Formula; Space group; System; Functional; Remark; Result
Au8Ag3Ga2; Cmmm; neutral Ag-on-Au antisite (9-fold site), 26-atom cell; DFT-PBEsol; -; density of states within about 0.4 eV of the Fermi level 0.297 states/eV per atom
FeNi2B2; C2/m; -; MS0; -; "density of states within about 0.4 eV of the Fermi level 0.424 states/eV per atom; spin polarisation near the Fermi level -19.73 %; largest spin moment on one atom 1.969 μB"
Al3InB4Sb6As2; Cm; -; rev-vdW-DF2; -; "density of states within about 0.4 eV of the Fermi level 0.111 states/eV per atom; energy of mixing from In2B2Sb3As and Al2B2Sb3As in the P3m1 structure 5.751 meV/atom"
Ta3B2; P4/mbm; Ga_B defect, 12.5% Ga doping; SCAN; doubtful: the average over energy may be far from the value at the Fermi level itself, and can even change the other way; density of states within about 0.4 eV of the Fermi level 0.281 states/eV per atom
Ta3Cr8Ga; P3m1; neutral Vac_Ta defect (next to 12 Cr, 3 Ga and 1 Ta), 36-atom supercell; DFT-r2SCAN; -; density of states within about 0.4 eV of the Fermi level 0.865 states/eV per atom
ScHfZr2Ti4; Amm2; -; DFT-PBEsol; -; "density of states within about 0.4 eV of the Fermi level 1.168 states/eV per atom; energy of mixing from ScHfZr6 and ScHfTi6 in the Amm2 structure 14.25 meV/atom"
Cu2C3S3; P-1; Be_S defect (site 1 of 3), on 1 of 12 sublattice sites; DFT-HSE06; -; density of states within about 0.4 eV of the Fermi level 0.124 states/eV per atom
Mg3ZnAl3; P63/m; Hg substituting for Al, 1 in 12; r2SCAN+SOC; doubtful; density of states within about 0.4 eV of the Fermi level 0.336 states/eV per atom
CoSe; P-3m1; As_Se defect, on 1 of 18 sublattice sites; MGGAC; -; density of states within about 0.4 eV of the Fermi level 0.950 states/eV per atom
La2Ag4InGa3; P-4m2; -; DFT-PBEsol; -; density of states within about 0.4 eV of the Fermi level 0.592 states/eV per atom
Pd3Au2AgSn6; C2/m; Ga_Sn defect (next to 2 Ag, 1 Au and 3 Pd), on 1 of 18 sublattice sites; MS-B86bl; -; density of states within about 0.4 eV of the Fermi level 0.350 states/eV per atom
TiVRuSi2; Pmc2_1; -; SG4; -; density of states within about 0.4 eV of the Fermi level 0.869 states/eV per atom
Ti4ZnInN2; P-6m2; neutral Ti_i defect, 32-atom supercell; DFT-r2SCAN; -; density of states within about 0.4 eV of the Fermi level 0.505 states/eV per atom
Y2MnPt3Si4; P-4m2; neutral Si_Pt defect (4-fold site), 30-atom supercell; DFT-r2SCAN; -; "density of states within about 0.4 eV of the Fermi level 0.328 states/eV per atom; spin polarisation near the Fermi level -5.14 %; net spin moment of the cell 10.59 μB; largest spin moment on one atom 3.502 μB"
Y3Zr3TaN8; R-3m; Pb_Zr defect, on 1 of 12 sublattice sites; DFT-PBEsol; -; density of states within about 0.4 eV of the Fermi level 0.182 states/eV per atom
Mg2RuCoSb2; C2/c; neutral Co vacancy, 24-atom cell; SOGGA; -; "density of states within about 0.4 eV of the Fermi level 0.591 states/eV per atom; net spin moment of the cell 0.001 μB; largest spin moment on one atom 0.001 μB"
WTi2C2Si; P6_3/mmc; Sn_Si defect, on 1 of 8 sublattice sites; OFR2; -; density of states within about 0.4 eV of the Fermi level 0.477 states/eV per atom
Zr6PtSb2; P31m; Bi_Sb defect, on 1 of 12 sublattice sites; DFT-HSE06; -; density of states within about 0.4 eV of the Fermi level 0.492 states/eV per atom
TiAgZnIn; P4mm; -; DFT-r2SCAN; -; density of states within about 0.4 eV of the Fermi level 0.543 states/eV per atom
PdNi2B; Cmcm; -; BEEF-vdW; -; density of states within about 0.4 eV of the Fermi level 0.733 states/eV per atom
La3PdAl3Si2; P31m; neutral N_i defect, 27-atom supercell; optB86b-vdW; -; density of states within about 0.4 eV of the Fermi level 0.460 states/eV per atom
HfZr2V2N5; R-3m; neutral Va_N defect (next to 3 Hf and 3 V), 40-atom supercell; DFT-PBEsol; doubtful; "density of states within about 0.4 eV of the Fermi level 0.483 states/eV per atom; spin polarisation near the Fermi level 6.16 %; net spin moment of the cell 0.853 μB; largest spin moment on one atom 0.998 μB"
ScZnGaAl; Pmmm; neutral Vac_Sc defect, 32-atom supercell; DFT-HSE06; -; density of states within about 0.4 eV of the Fermi level 0.299 states/eV per atom
Ti2NbSi6; C222; As substituting for Si (14-fold site), 1 in 24; r2SCAN+SOC; -; density of states within about 0.4 eV of the Fermi level 0.287 states/eV per atom